We ran r²SCAN on ordered CuS₀.₂₅Se₀.₂₅Te₀.₅ [P3m1, No. 156] (biaxially strained by +2% in the (101̄0) plane) (remark: without LO-TO splitting) and found that its top zone-centre optical mode is 268 cm-1.
When Ga2Al3N5 [Imm2] is calculated with PET-OMat-S (machine-learned potential) (remark: without LO-TO splitting), the top zone-centre optical mode is 753 cm-1.
We ran PBEsol on BiCrO₃ [R3c, No. 161] (remark: without LO-TO splitting) and found that its top zone-centre optical mode is 666 cm-1.
When CuPt-ordered In₀.₅Al₀.₅P [R3m, No. 160] (-3% biaxial (0001) strain at constant perpendicular cell length) is calculated with PET-OMat-S+D3(BJ) (machine-learned potential) (remark: without LO-TO splitting), the top zone-centre optical mode is 451 cm-1.
When ReAlSi [P4/nmm] is calculated with r²SCAN (remark: without LO-TO splitting), the top zone-centre optical mode is 486 cm-1.
We ran MACE-MPA-0+D3(BJ) (machine-learned potential) on Cs₂LiSb [F4̄3m, No. 216] (remark: without LO-TO splitting) and found that its top zone-centre optical mode is 140 cm-1.
When CaIr₂SiPb [I4mm, No. 107] (using the CaIr₂SiGe cell parameters) is calculated with PET-OMAD-S (machine-learned potential) (remark: without LO-TO splitting), the top zone-centre optical mode is 480 cm-1.
When TiTa₃Si₂ [Fmm2, No. 42] is calculated with PBEsol (remark: without LO-TO splitting), the top zone-centre optical mode is 444 cm-1.